First-principles data

Task: estimate the DFT (r2SCAN) result for Co2UGeSi [I4mm, tetragonal].
Answer: ΔHf -0.5 eV/atom

Task: estimate the DFT (r2SCAN) result for Nd4PO4Cl [P-3m1] (remark: 4f moments left out).
Answer: net magnetic moment μ 0.0 Bohr magnetons per atom

Q: What does our DFT code (r2SCAN) give for 10^19.8 cm⁻³ P-doped ZnTe from growth at 1000 °C and anion share 0.4?
A: The base-10 logarithm of the hole concentration per cm³ is 19.80, the acceptor level measured from the valence-band edge is 0.0447 eV, the log₁₀ of the concentration of compensating charges in cm⁻³ is 14.36 and the dopant supersaturation is -0.262 eV.

Task: estimate the DFT (r2SCAN) result for Cu4RhLa [Cmmm, orthorhombic].
Answer: cell volume per atom 16 A^3/atom

Q: What does hybrid DFT (HSE06) give for Tl3BO3 [P63/m, hexagonal]?
A: The computed direct band gap is 2.27 eV.

Q: What does DFT (r2SCAN) give for the Pd2BaGe2(1 0 1) surface [I4/mmm, tetragonal]?
A: The work function Φ is 4.1 eV.

Task: estimate the HSE (33% exact exchange) with charged-cell correction result for 10^19.6 cm⁻³ Be-doped GaP from growth at 1000 °C and anion share 0.69.
Answer: acceptor level measured from the valence-band edge 0.0392 eV

Task: estimate the DFT (PBEsol) result for NiPrGe [I41md, tetragonal].
Answer: ΔHf -0.7 eV/atom

Q: What does r2SCAN+rVV10 give for the RuYb2H6(1 1 1) surface [Fm-3m, cubic]?
A: The γ_surf is 0.9 J/m2.

Q: What does DFT (r2SCAN) give for RhCaF6 [R-3, rhombohedral]?
A: The ΔHf is -2.7 eV/atom.

Q: What does VASP (mBJ) give for Ga2PSb at a strain of −2%?
A: The log₁₀ Cn (direct Auger) is -29.60 cm⁶/s, the log10 of the direct hole Auger coefficient Cp is -29.21 cm⁶/s and the min(ΔEΓX, ΔEΓL) is -0.0142 eV.

Q: What does DFT (r2SCAN) give for Al8Mo3 [C2/m, monoclinic]?
A: The ΔHf is -0.4 eV/atom.

Q: What does DFT (r2SCAN) give for Al2PtNi [P21, monoclinic]?
A: The cell volume per atom is 13 A^3/atom.

Task: estimate the DFT (PBE) result for the SnLaLi(1 1 1) surface [F-43m, cubic] (remark: may be polar).
Answer: γ_surf 0.6 J/m2

Q: What does r2SCANh give for SnSrAs2 [I4/mcm, tetragonal]?
A: The computed bandgap is 0.6 eV.

Q: What does hybrid DFT (HSE06) give for AlSrGeH [R-3m, rhombohedral]?
A: The computed bandgap is 0.5 eV.